Computed values

According to PET-OMat-S (machine-learned potential), Co1 Ge1 Nb1 (010) (Pnma, orthorhombic) (slab thickness = 5.6 Å) has a γ_surf of 2.3 J/m^2.
According to BLYP+U, Sb incorporated on the Al sublattice in zinc-blende aluminium nitride (1/27 substitution) has a M_tot per cell of 0.002 μB and a largest atomic spin magnetic moment of 0.000 μB.